Crystal & Symmetry & Functional & V/N [Å3/atom] \\
\hline
Cd5HgS6 & P3m1 & MACE-MPA-0 (machine-learned potential) & 26.5 \\